Calculated properties

Crystal	Space group	Functional	Remark	Lowest ω_opt(Γ) (< 0 if imaginary) [cm-1]
Mn2GeSe4	I-42m	SevenNet-0 (machine-learned potential)	not the ground state	58.41
Zr2Co2Au	P4/mbm	DFT-PBEsol	-	78.62
TiNb5Mo6	Immm	DFT-PBEsol	-	135.8
CuNiCo4	P3m1	EAM (force field)	-	64.19
Cr8Mo	I4/mmm	DFT-PBEsol	-	164.4
Au5Ti3	P4/mmm	MACE-MPA-0 (machine-learned potential)	-	52.31
CuAgScY	F-43m	SevenNet-l3i5 (machine-learned potential)	-	59.42
Pt12W	Im-3	EAM (force field)	-	54.39
ordered CdS0.2Se0.6Te0.2	R3m	PET-MAD-S 1.6 (machine-learned potential)	-	23.93
ScPdP	P-62m	DFT-PBEsol	-	93.39
GaAgSr2	P4/mmm	DFT-PBEsol	-	65.82
MnCu4Se4	I-42m	DFT-PBEsol	-	63.99